Simulation summary

PbFe2O4 spinel by PBEsol (remark: not the ground state; without LO-TO splitting) -> highest zone-center phonon frequency 536 cm-1
Cs5AuI4 (space group I4/mmm) by r2SCAN -> density 3.972 g/cm³, mean distance to the nearest neighbour 3.800 Å, lattice constant a 5.456 Å, lattice constant c 38.45 Å, mean distance from the I site to its 6 nearest neighbours 3.866 Å
AgP2 (space group P21/c) by HSE06 -> calculated smallest direct gap 1.385 eV
Cd8S6SeTe (space group R3m), -1% uniaxial strain along [0001] by PBEsol (remark: without LO-TO splitting) -> highest zone-center phonon frequency 293 cm-1